Calculated properties

PBEsol gives Ba2Mg4PbSn3 [P-4m2] a DOS within ~0.2 eV of E_F of 0.202 states/eV per atom.

PET-OMat-S (machine-learned potential) gives ScMnGe [Pnma] a formation enthalpy of -0.57 eV atom⁻¹.

PBEsol+DMFT predicts that V₂MnSn₅Si [No. 5] ((001)-plane biaxial strain: +1.2%) has a maximum long-time d-shell magnetic moment in the paramagnetic phase of 3.023 Bohr magnetons and a highest instantaneous on-site magnetic moment of the d electrons of 3.283 Bohr magnetons.

HSE06 gives ordered Pb₂CdSe₂.₅Te₀.₅ [No. 164] an atomic volume of 28.0 Å³ per atom.

PBEsol gives D022 VPt₃ (+2.4% (001) biaxial strain, out-of-plane dimension fixed) a DOS within ~0.2 eV of E_F of 0.983 states/eV per atom, an average Fermi velocity of 2.873 10⁵ m/s, a degree of spin polarisation around E_F of 30.76 %, a largest local spin magnetic moment μ_spin of 0.557 Bohr magnetons, a strain-induced change in total energy of 29.38 meV per atom and an average in-plane stress (tensile positive) of 12.98 GPa. When unstrained VPt3 (phase not stated) is measured, the ordered moment is 1 μB (for V, 1.7 K, atomically ordered).

r2SCAN+D3(BJ) predicts that HfSn2S2Se4 [Cm] (+0.8% uniaxial strain along [010]) has an atomic volume of 25.2 Å³ per atom.

PBEsol gives Ta₃Co₅ [No. 65] (uniaxial strain ε = -3.6% along [010]) a DOS within ~0.2 eV of E_F of 0.922 states/eV per atom, a strain-induced change in total energy of 11.40 meV per atom and a σ (uniaxial, tension positive) of -7.727 GPa.

r2SCAN gives ordered LaLiSi₀.₂₅Ge₀.₇₅ [No. 5] a lowest zone-centre optic mode frequency (negative when imaginary) of 40.80 1/cm.

TM predicts that CoCu₅ [No. 10] (remark: doubtful: it includes the strain energy of another functional's geometry) has a formation enthalpy of 0.08 eV atom⁻¹.

MS-PBEl gives ordered Sn₂.₅Si₀.₅C₂ [No. 160] a DOS within ~0.2 eV of E_F of 0.361 states/eV per atom.

PBEsol predicts that WV2O6 [P42/mnm] (-0.75% uniaxial strain along [100]) has a net magnetization of 0.40 μB/atom.

PBEsol gives Pb2Hf7O16 [R-3] (+5.4% shear strain between [1-100] and [0001]) (remark: doubtful) a hole effective mass (harmonic mean over directions) of 1.030 m_e.

HSE06 gives In₅AlP₃Sb₃ [No. 38] (remark: doubtful: it includes the strain energy of another functional's geometry) a formation enthalpy of 0.05 eV atom⁻¹.

r2SCAN gives Ru₆Cu₂IrCo₆ [No. 8] (uniaxial strain ε = +0.8% along [001]) (remark: not the ground state) a longest Co–neighbour distance in the first coordination sphere of 2.643 Å and an average lateral strain of -0.177 %.

HSE06 predicts that Ni₂CuIn₅ [No. 44] (at 8 GPa) has a calculated bandgap of 0.00 eV.

r2SCAN gives InGa3AsSb3 [P3m1] an atomic volume of 28.9 Å³ per atom.